* rhenium (P6₃/mmc), free-standing 1.25 nm diameter [0001] nanowire, periodic cell containing 37 atoms: RPBE on rescaled r2SCAN geometries (remark: this method missed its lab check on elements' work functions) workfunction ϕ 4.41 eV
* hafnium disilicide (Cmcm), free-standing 1.09 nm thick (001) film, thickness of 6 atomic planes: RPBE on rescaled r2SCAN geometries (remark: this method missed its lab check on elements' work functions) workfunction ϕ 4.14 eV
* tantalum disilicide (P6₂22), free-standing 0.66 nm thick (0001) film, thickness of 3 atomic planes: r2SCAN (remark: this method missed its lab check on elements' work functions) workfunction ϕ 4.21 eV
* titanium disilicide (Cmcm), free-standing 0.45 nm diameter [100] nanowire, 4 atoms per unit cell, composition TiSi₃: RPBE on rescaled r2SCAN geometries (remark: this method missed its lab check on elements' work functions; partly reconstructed from the ideal cut) workfunction ϕ 3.92 eV
* Pd-Al compound Pd₂Al₃ (P-3m1), free-standing 0.98 nm diameter [2-1-10] nanowire, 20 atoms per unit cell, composition Al₁₂Pd₈: RPBE on rescaled r2SCAN geometries (remark: this method missed its lab check on elements' work functions) workfunction ϕ 4.11 eV
* initially unpassivated silver (111) surface with fluorine adsorbed to an areal density of 20.8 atoms/nm², 0.86 nm^2 surface supercell: r2SCAN+rVV10 (remark: a rebuilt layer, which a real surface needn't reach; this method missed its lab check on level shifts) electronic work function 7.01 eV, ΔWF vs. unmodified surface 2.51 eV
* rhodium monosilicide (Pnma), free-standing 0.79 nm diameter [100] nanowire, 20 atoms per unit cell, composition Rh₁₀Si₁₀: PBEsol on rescaled r2SCAN geometries (remark: this method missed its lab check on elements' work functions; partly reconstructed from the ideal cut; counted from a Fermi level inside its gap) workfunction ϕ 4.71 eV
* initially unpassivated gold (100) surface with fluorine adsorbed to an areal density of 5.9 atoms/nm², 1.34 nm^2 surface supercell: RPBE//r2SCAN+rVV10 (remark: r2SCAN+rVV10 missed its lab check on level shifts) electronic work function 6.77 eV, ΔWF vs. unmodified surface 1.92 eV
* purple gold (Fm-3m), free-standing 1.17 nm diameter [100] nanowire, 36 atoms per unit cell, composition Al₂₄Au₁₂: r2SCAN (remark: this method missed its lab check on elements' work functions; partly reconstructed from the ideal cut) workfunction ϕ 4.51 eV
* an adlayer of TiCp on Si/Ti-terminated Ti5Si3(0001), 1.44 nm² cell: rev-vdW-DF2 surface work function at 2.1 adsorbates/nm² 4.15 eV, surface work function at 3.5 adsorbates/nm² 3.71 eV
* initially unpassivated niobium (110) surface with sulfur adsorbed to an areal density of 4.3 atoms/nm², 0.92 nm^2 surface supercell: rev-vdW-DF2//r2SCAN+rVV10 (remark: r2SCAN+rVV10 missed its lab check on level shifts) electronic work function 5.13 eV, ΔWF vs. unmodified surface 0.41 eV
* CH₃O/Rh(100), cell cross-section 1.16 nm^2: rev-vdW-DF2 surface work function at 8.6 adsorbates/nm² 3.54 eV, average net Bader charge on each adsorbate at 8.6 nm^-2 -0.45 e, surface work function at 10.3 adsorbates/nm² 3.42 eV, average net Bader charge on each adsorbate at 10.3 nm^-2 -0.44 e